First-principles data

V2OF5 (P1) by r2SCAN+U shifted to the HSE06 gap -> calculated onset energy in excess of the band gap E_g 0.06 eV, threshold energy for direct absorption of 10 per micrometer 3.22 eV, α at 589 nm (direct transitions only) 0.00 per μm, ideal solar cell efficiency η (thickness L = 0.5 μm, direct absorption) 8.3 %
CaLaCuTeS2 (Cmcm) by r2SCAN+rVV10 shifted to the HSE06 gap -> calculated onset energy in excess of the band gap E_g 0.98 eV, threshold energy for direct absorption of 10 per micrometer 3.15 eV, α at 589 nm (direct transitions only) 0.35 per μm, ideal solar cell efficiency η (thickness L = 0.5 μm, direct absorption) 11.7 %
Tl2CeBr6 (R-3) by r2SCAN+rVV10 shifted to the HSE06 gap -> calculated onset energy in excess of the band gap E_g 0.17 eV, threshold energy for direct absorption of 10 per micrometer 2.78 eV, α at 589 nm (direct transitions only) 0.00 per μm, ideal solar cell efficiency η (thickness L = 0.5 μm, direct absorption) 11.5 %
Rb5InPb8 (R-3m) by r2SCAN shifted to the HSE06 gap with spin–orbit coupling -> calculated onset energy in excess of the band gap E_g 0.00 eV, threshold energy for direct absorption of 10 per micrometer 0.65 eV, α at 589 nm (direct transitions only) 51 per μm, ideal solar cell efficiency η (thickness L = 0.5 μm, direct absorption) 13.2 %
RbNaSn2As2 (P3m1) by r2SCAN+rVV10 shifted to the HSE06 gap -> calculated onset energy in excess of the band gap E_g 0.33 eV, threshold energy for direct absorption of 10 per micrometer 2.06 eV, α at 589 nm (direct transitions only) 11 per μm, ideal solar cell efficiency η (thickness L = 0.5 μm, direct absorption) 20.7 %
SrCaAsCl (R3m) by r2SCAN+rVV10 shifted to the HSE06 gap -> calculated onset energy in excess of the band gap E_g 0.13 eV, threshold energy for direct absorption of 10 per micrometer 2.52 eV, α at 589 nm (direct transitions only) 0.00 per μm, ideal solar cell efficiency η (thickness L = 0.5 μm, direct absorption) 18.3 %
C11H11N3O3 (P21) by r2SCAN+rVV10 shifted to the HSE06 gap -> calculated onset energy in excess of the band gap E_g 0.00 eV, threshold energy for direct absorption of 10 per micrometer 2.74 eV, α at 589 nm (direct transitions only) 0.00 per μm, ideal solar cell efficiency η (thickness L = 0.5 μm, direct absorption) 7.6 %
KEuP3O9 (P-6c2) by r2SCAN shifted to the HSE06 gap -> calculated onset energy in excess of the band gap E_g 1.62 eV, threshold energy for direct absorption of 10 per micrometer 4.71 eV, α at 589 nm (direct transitions only) 0.00 per μm, ideal solar cell efficiency η (thickness L = 0.5 μm, direct absorption) 1.4 %
K3La3ZrSe8 (R-3m) by r2SCAN+rVV10 shifted to the HSE06 gap -> calculated onset energy in excess of the band gap E_g 0.24 eV, threshold energy for direct absorption of 10 per micrometer 3.00 eV, α at 589 nm (direct transitions only) 0.00 per μm, ideal solar cell efficiency η (thickness L = 0.5 μm, direct absorption) 9.2 %
Cd2P2Se6 (R-3) by r2SCAN+rVV10 shifted to the HSE06 gap -> calculated onset energy in excess of the band gap E_g 0.62 eV, threshold energy for direct absorption of 10 per micrometer 3.18 eV, α at 589 nm (direct transitions only) 0.00 per μm, ideal solar cell efficiency η (thickness L = 0.5 μm, direct absorption) 7.0 %
Nd6TcO12 (R-3) by r2SCAN shifted to the HSE06 gap (remark: 4f levels left out) -> calculated onset energy in excess of the band gap E_g 0.06 eV, threshold energy for direct absorption of 10 per micrometer 3.16 eV, α at 589 nm (direct transitions only) 0.00 per μm, ideal solar cell efficiency η (thickness L = 0.5 μm, direct absorption) 12.1 %
Mo3N2Cl11 (Pca21) by r2SCAN+U+rVV10 shifted to the HSE06 gap -> calculated onset energy in excess of the band gap E_g 0.61 eV, threshold energy for direct absorption of 10 per micrometer 2.65 eV, α at 589 nm (direct transitions only) 1.6 per μm, ideal solar cell efficiency η (thickness L = 0.5 μm, direct absorption) 17.2 %